First-principles data

According to PBEsol, ordered SrCuInSe$_{2.5}$S$_{0.5}$ in Cm, #8 has an excess enthalpy over a mechanical mixture of Cmcm SrCuInS$_3$ and Cmcm SrCuInSe$_3$ of 5.739 meV/atom.